DFT results

[PBE0-D3(BJ)] the gas-phase reaction Cu(nacnac)(C2H4) → Cu(nacnac) + C2H4, nacnac: N,N'-dimethyl-2,4-pentanediiminato: Cu-C bond distance to the departing ligand in the reactant complex = 1.969 Å, total Wiberg-Mayer bond order to the dissociating ligand = 0.81, Σq_Bader over the atoms of the leaving ligand, reactant state = -0.16 e, electronic dissociation energy with fragments kept at their geometries in the reactant = 204 kJ mol⁻¹